{"formula": "Zr₂SbAs₃S₁₂", "sg": "#6", "xc": "r²SCAN", "mean distance between the antimony site and the 3 closest atoms [Å]": 2.326}
{"formula": "SbB5N6", "sg": "Cm", "xc": "rev-vdW-DF2", "mean distance between the antimony site and the 3 closest atoms [Å]": 2.024}
{"formula": "Si₂GeSb₄", "sg": "#11", "xc": "GGA-PBEsol", "mean distance between the antimony site and the 3 closest atoms [Å]": 2.682}